DFT results

Ta2Nb2Tc (I4/mmm) by r2SCAN -> formation energy per atom -0.25 eV atom⁻¹
Bi6OsO12 (R-3) by r2SCAN -> formation energy per atom -1.25 eV atom⁻¹
trigonal Cs3TlTe2O8 (No. 164) by r2SCAN -> formation energy per atom -1.38 eV atom⁻¹
triclinic C13H7ClF3NO2S (No. 2) by r2SCAN+rVV10 -> formation energy per atom -0.28 eV atom⁻¹